Crystal & Symmetry & Method & Result & experiment \\
\hline
AlZnON & Pmc2$_1$, orthorhombic & r2SCAN & density 4.61 g/cm³; energy relative to competing phases -10 meV per atom; cohesive energy 4.87 eV atom⁻¹ & - \\
Pt$_2$Rh$_2$Re & I4/mmm, tetragonal & r2SCAN & density 17.90 g/cm³; energy relative to competing phases 18 meV per atom; cohesive energy 6.08 eV atom⁻¹; DOS at E$_F$ 0.96 per eV per atom & - \\
strontium pyroantimonate weberite & - & r2SCAN & density 5.87 g/cm³; energy relative to competing phases -52 meV per atom; cohesive energy 4.93 eV atom⁻¹ & - \\
Sr$_4$NaB$_3$N$_6$ & Im-3m, cubic & r2SCAN & density 3.80 g/cm³; energy relative to competing phases -60 meV per atom; cohesive energy 5.22 eV atom⁻¹ & density = 3.754 g/cm³ (cubic, calculated from X-ray cell) \\